Computed values

compound & system & functional & remark & Bader charge of Al (ground state) [e] & Bader charge of Al (with the core hole, counting its charge) [e] \\
\hline
amorphous Al2O3 bearing 7.2 OH groups per square nanometer & surface Al atom (bonded to 5 O, and to O of the adsorbate; 2.0 Å below the adsorbate-free surface's top heavy atom) beside intact adsorbed BuOH, surface coverage 0.90 nm⁻² & r2SCAN on r2SCAN+rVV10 geometries & one small patch, and a learned potential made the glass; the surface is metastable, as it has a lower form & 2.52 & 2.97 \\